DFT results

According to r2SCAN meta-GGA, orthorhombic InIrMg (space group Fddd) has a Drude plasma energy ħΩ_p of 3.51 eV, an RMS Fermi velocity of 5.16 ×10⁵ m/s, a ρλ of 22.7 ×10⁻¹⁶ Ω m², a min. plasma freq. of 2.26 eV, a plasma frequency along the direction where it is highest of 4.21 eV and a ρλ product along the best axis of 15.4 ×10⁻¹⁶ Ω m².
At the r2SCAN meta-GGA level, Mg14CuZn (space group P-6m2) shows a bare intraband plasma frequency ħω_p of 5.91 eV, a minimum Drude plasma frequency over polarization directions of 5.79 eV, an energy of the lowest plasmon mode of 11.16 eV, a localised surface plasmon Q factor (−ε1/ε2) for 633 nm light of 2.7, an αs (opaque sample) of 13 % and a light transmittance τv of a 10 nm layer of 20 %.